DFT results

We ran LDA on Pt8Bi (space group C2/m) and found that its computed band gap is 0.00 eV.